PET-MAD-S 1.6 (machine-learned potential) gives tetragonal MoPt<sub>4</sub> (I4/m) a frequency of the lowest Γ-point optical mode (negative values denote imaginary frequencies) of 106.0 cm-1.